Calculations on Si(111) terminated with 2/3 F and 1/3 H with HSE yield an ionisation energy of 6.39 eV and an electron affinity χ of 5.26 eV. Calculations on an equimolar monolayer of CH3, chlorine and hydrogen on the silicon (111) surface under a strain of +2.5% with HSE yield an ionisation energy of 5.12 eV and an electron affinity χ of 4.16 eV. With HSE, we obtain for H/Br co-terminated diamond (111) (66.7% H, 33.3% Br, ε = −2%) an ionisation energy of 5.55 eV. Calculations on ⅔ Br + ⅓ NC on Si(111) with VASP (HSE06) yield an ionisation energy of 6.83 eV and an electron affinity χ of 5.66 eV. Calculations on the Si(111) surface with 2/3 ML H and 1/3 ML SH at a strain of −2% with HSE yield an ionisation energy of 5.07 eV and an electron affinity χ of 4.16 eV.